{"formula": "diamond cubic Si", "sg": "Fd-3m", "case": "Ag on Si's site, charge +1", "xc": "r2SCAN + T-matrix", "remark": "not checked against measurements; rough, as its electronic state depends on the k-points; sensitive to a small gap between the defect's levels", "minimum resonant phonon-scattering frequency, sharp or broad, from the phase shifts δ(ω) [THz]": 1.5}
{"formula": "MgO", "sg": "Fm-3m", "case": "interstitial Na, charge +1", "xc": "r2SCAN + T-matrix", "remark": "not checked against measurements; the defect's scattering is probably a little low; a charged defect's resonance can depend on the cell's size", "minimum resonant phonon-scattering frequency, sharp or broad, from the phase shifts δ(ω) [THz]": 2.1}